1. AlRuSi14N32 (P1): r²SCAN maximum local magnetic moment 1.34 μ_B, saturation magnetization 0.00 T, lowest energy among non-FM spin configurations, referenced to FM -5 meV per magnetic atom
2. Sr8Pd (No. 225): r²SCAN+rVV10 maximum local magnetic moment 0.06 μ_B, saturation magnetization 0.03 T, magnitude of the spin polarization at the Fermi level 4 %
3. Ba2NiNbO6 (R3m): r²SCAN+U (remark: the magnetic order is undecided) maximum local magnetic moment 1.72 μ_B, saturation magnetization 0.09 T, magnitude of the spin polarization at the Fermi level 100 %, lowest energy among non-FM spin configurations, referenced to FM 0.0 meV per magnetic atom
4. ZrFeSb (No. 216): r²SCAN maximum local magnetic moment 1.66 μ_B, saturation magnetization 0.20 T, magnitude of the spin polarization at the Fermi level 99 %, lowest energy among non-FM spin configurations, referenced to FM 12 meV per magnetic atom